{"compound": "a-SiO2 with an OH site density of 4.1 sites/nm²", "system": "reaction [C2H3O2]* + Zr(NMe2)4 → NMe2* + [C2H3O2]Zr(NMe2)3 (Zr(NMe2)4 = tetrakis(dimethylamido)zirconium) at a full inhibitor layer of acetic acid (bound by AcOH + OH* → C2H3O2* + H2O; 3.4 per nm²), in-plane cell area 1.45 nm²", "method": "ωB97M-V//r²SCAN+rVV10", "remark": "not checked against measurements; from a constrained structure, not a true saddle; one patch of a glass that a learned potential made; the slab has a lower form", "transition-state energy (relative to the separated reactants) [eV]": -1.05, "activation barrier (from the adsorbed state) [eV]": 0.13}
{"compound": "bare Mo(110)", "system": "reaction [C5H4N]* + Mo(PhEt)2 → [C5H4N]Mo(PhEt)* + PhEt (Mo(PhEt)2 = bis(ethylbenzene)molybdenum) at a full inhibitor layer of pyridine (bound by pyridine → C5H4N* + ½ H2; 4.6 per nm²), 1.54 nm² cell", "method": "optB88-vdW//r²SCAN+rVV10", "remark": "not checked against measurements; a structure isn't fully relaxed; from a constrained structure, not a true saddle", "transition-state energy (relative to the separated reactants) [eV]": 2.42, "activation barrier (from the adsorbed state) [eV]": 3.40}
{"compound": "clean W(110) surface", "system": "reaction [C2H6N]* + HfCp(OMe)3 → OMe* + [C2H6N]Hf(C5H5)(OMe)2 (HfCp(OMe)3 = (cyclopentadienyl)trimethoxohafnium) at a full inhibitor layer of bis(dimethylamino)dimethylsilane (bound by SiMe2(NMe2)2 → SiC4H12N* + C2H6N*; 1.3 per nm²), in-plane cell area 1.48 nm²", "method": "r²SCAN+rVV10", "remark": "not checked against measurements; a structure isn't fully relaxed; from a constrained structure, not a true saddle", "transition-state energy (relative to the separated reactants) [eV]": 1.05, "activation barrier (from the adsorbed state) [eV]": 1.71}
{"compound": "amorphous HfO2 with 6.7 OH per nm²", "system": "reaction MoCl5 → MoCl4* + Cl* at a full inhibitor layer of butanethiol (bound by BuSH + OH* → C4H9S* + H2O; 3.3 per nm²), 1.19 nm² cell", "method": "rev-vdW-DF2//r²SCAN+rVV10", "remark": "not checked against measurements; from a constrained structure, not a true saddle; one patch of a glass that a learned potential made", "transition-state energy (relative to the separated reactants) [eV]": -0.19, "activation barrier (from the adsorbed state) [eV]": 1.22, "shift of the transition-state energy by the inhibitor (inhibited less uninhibited surface, each at its best site) [eV]": 1.97}
{"compound": "NH2/NH-terminated β-Si3N4(0001) (6.0 NH2/nm², 6.0 NH/nm²)", "system": "etch step (*N)2(*NH)Si(SH) + HF(g) + H2O(g) → (*N)2(*NH)SiF + H2O(g) + H2S(g) (HF replacing SH, with H2O as the proton's relay), A_cell = 1.50 nm²", "method": "HSE06-D3(BJ)//r²SCAN+rVV10", "remark": "r2SCAN+rVV10 missed its lab check on barriers; a barrierless path may exist; a higher saddle may lie on the way", "transition-state energy (relative to the separated reactants) [eV]": 0.76, "reverse barrier (from the adsorbed products) [eV]": 2.13}
{"compound": "a-Ta2O5 with an OH site density of 4.7 sites/nm²", "system": "reaction O-H* + MoO2Br2 → O-MoO2Br* + HBr, in-plane cell area 1.27 nm²", "method": "optB88-vdW//r²SCAN+rVV10", "remark": "r2SCAN+rVV10 missed its lab check on barriers; a lower path may exist; one patch of a glass that a learned potential made; the slab has a lower form", "transition-state energy (relative to the separated reactants) [eV]": -0.97}
{"compound": "hydroxylated wurtzite ZnO(0001), with 5.6 bridging OH per nm²", "system": "reaction Hf(NMe2)4 → Hf(NMe2)3* + NMe2* (with further changes of bonds; Hf(NMe2)4 = tetrakis(dimethylamido)hafnium), 1.08 nm² cell", "method": "r²SCAN+rVV10", "remark": "this method missed its lab check on barriers; crowded by its periodic images; the polar slab has an unscreened field; the saddle may be that of another motion", "transition-state energy (relative to the separated reactants) [eV]": -3.02}
{"compound": "amorphous Al2O3 surface with 7.2 F atoms per nm²", "system": "reaction F* + MoOCl4 → Cl* + MoOFCl3, in-plane cell area 1.11 nm²", "method": "rev-vdW-DF2//r²SCAN+rVV10", "remark": "r2SCAN+rVV10 missed its lab check on barriers; a lower path may exist; one patch of a glass that a learned potential made; the slab has a lower form", "transition-state energy (relative to the separated reactants) [eV]": -0.01}
{"compound": "clean Cu(111) surface", "system": "reaction CH3O3S* + H2O → MeSO3H + OH* at a full inhibitor layer of methanesulfonic acid (bound by MeSO3H → CH3SO3* + ½ H2; 5.4 per nm²), in-plane cell area 1.48 nm²", "method": "RPBE//r²SCAN+rVV10", "remark": "r2SCAN+rVV10 missed its lab check on layers' densities and losses; other bonds change too", "transition-state energy (relative to the separated reactants) [eV]": 0.62, "reaction energy (from the separated reactants to the adsorbed products) [eV]": 0.25, "reaction energy (from the separated reactants to the separated products) [eV]": -0.30, "desorption energy of the gaseous product [eV]": -0.54}
{"compound": "hydroxylated m-ZrO2(-111) surface (4.5 bridging OH/nm²)", "system": "reaction O-[C4H12NSi]* + HfCl4 → O-HfCl3* + [C4H12NSi]Cl* at a full inhibitor layer of bis(dimethylamino)dimethylsilane (bound by SiMe2(NMe2)2 + H* → SiC4H12N* + C2H7N; 2.3 per nm²), less one molecule per cell,, in-plane cell area 1.33 nm²", "method": "ωB97M-V//r²SCAN+rVV10", "remark": "not checked against measurements", "transition-state energy (relative to the separated reactants) [eV]": -1.12, "activation barrier (from the adsorbed state) [eV]": 2.46, "reaction energy (from the separated reactants to the adsorbed products) [eV]": -2.07}
{"compound": "clean Ru(0001) surface", "system": "reaction HBpin → C6H12BO2* + H* (by C-H scission; HBpin = pinacolborane), in-plane cell area 1.01 nm²", "method": "rev-vdW-DF2//r²SCAN+rVV10", "remark": "r2SCAN+rVV10 missed its lab check on barriers; other bonds change too", "transition-state energy (relative to the separated reactants) [eV]": -0.97, "largest barrier from a minimum on the path itself [eV]": 0.57}
{"compound": "bare Co(0001)", "system": "reaction Hf(NMe2)4 → C8H23HfN4* + H* (by C-H scission; Hf(NMe2)4 = tetrakis(dimethylamido)hafnium) at a full inhibitor layer of aniline (bound by aniline → C6H6N* + ½ H2; 2.0 per nm²), less one molecule per cell,, 1.47 nm² cell", "method": "optB88-vdW//r²SCAN+rVV10", "remark": "not checked against measurements", "transition-state energy (relative to the separated reactants) [eV]": -0.68, "activation barrier (from the adsorbed state) [eV]": 0.66}
{"compound": "borosilicate glass with an atomic ratio B:Si = 4:15 (modeled as Si30B8O72)", "system": "reaction B-O + HF → B-F + H-O of one molecule with one B-O bond, one reaction site chosen for a low transition state: 1.37 Å bond, attacked B 3-fold coordinated by O, leaving O linked to 1 B and 1 Si at 124° from the bond", "method": "PBE0-D3(BJ) on r²SCAN+rVV10 geometries", "remark": "barely checked against measurements; the glass is a bond-switching model; probably about 0.2 eV too low, to judge by coupled cluster on molecules", "transition-state energy (relative to the free gas and the empty glass) [eV]": 0.44, "activation barrier (from the molecule's lowest state beside the bond) [eV]": 0.89}
{"compound": "bare TiN(100)", "system": "reaction MoO2Cl2 → MoO2Cl* + Cl* at a full inhibitor layer of butyltrihydroxysilane (bound by Si(nBu)(OH)3 → SiC4H11O3* + ½ H2; 5.6 per nm²), less one molecule per cell,, 1.78 nm² cell", "method": "optB88-vdW//r²SCAN+rVV10", "remark": "not checked against measurements; from a constrained structure, not a true saddle", "transition-state energy (relative to the separated reactants) [eV]": -0.15, "activation barrier (from the adsorbed state) [eV]": 0.89, "shift of the transition-state energy by the inhibitor (inhibited less uninhibited surface, each at its best site) [eV]": 3.33}
{"compound": "amorphous carbon-doped silicon oxide (SiCOH) with a methyl/Si molar ratio of two thirds (represented by Si27C18O45H54)", "system": "reaction Si-CH3 + HF → Si-F + CH4 of one molecule with one Si-CH3 bond, for one 1.84 Å Si–C bond selected for low product energy, attacked Si coordinated by 3 O and 1 C, leaving C by 3 H and 1 Si, at 107°, 112° and 113° to the breaking bond", "method": "rev-vdW-DF2 on r²SCAN+rVV10 geometries", "remark": "barely checked against measurements; the glass is a bond-switching model; probably about 0.2 eV too low, to judge by coupled cluster on molecules", "transition-state energy (relative to the free gas and the empty glass) [eV]": 1.41, "activation barrier (from the molecule's lowest state beside the bond) [eV]": 1.61}
{"compound": "hydrogen-free silicon oxycarbide glass with 9 atomic percent carbon (simulated as Si42C10O64)", "system": "reaction Si-C + NH3 → Si-NH2 + H-C of one molecule with one Si-C bond, for cleavage of one typical Si–C bond of length 1.89 Å, Si center bound to 2 O and 2 C, departing C bound to 4 Si, angles at C of 84°, 103° and 112° to the bond", "method": "PBE0-D3(BJ) on r²SCAN+rVV10 geometries", "remark": "barely checked against measurements; the glass is a bond-switching model; probably about 0.2 eV too low, to judge by coupled cluster on molecules", "transition-state energy (relative to the free gas and the empty glass) [eV]": 3.47}